Simulation summary

Q: What does HSE give for the (11-20) surface of Ti2RhN (R-3m) (7.3 Å film)?
A: The work function is 3.5 eV.

Task: estimate the BEEF-vdW result for a (101) slab of Mg2Rh2Zn (No. 127) (13.2 Å thin film).
Answer: work function 4.1 eV

Q: What does HSE give for the (10-11) surface of Mo3N2 (R-3c) (8.3 Å film)?
A: The work function is 4.1 eV.

Q: What does HISS give for a (10-10) slab of CdEuSn (No. 186) (8.5 Å thin film)?
A: The work function is 4.5 eV.

Task: estimate the HSE12 result for the (101) surface of MgSc4Ag (P4/mmm) (12.6 Å film).
Answer: work function 3.1 eV

Task: estimate the HSE result for the (110) surface of Mg4AgIn5 (P4/mmm) (9.1 Å film).
Answer: work function 4.0 eV

Task: estimate the r²SCAN result for a (110) slab of InIr2Mg (No. 225) (11.1 Å thin film).
Answer: work function 4.6 eV

Task: estimate the r²SCAN+D3(BJ) result for a (101) slab of ordered Ba2As0.5P0.5 (No. 123) (13.2 Å thin film).
Answer: work function 2.1 eV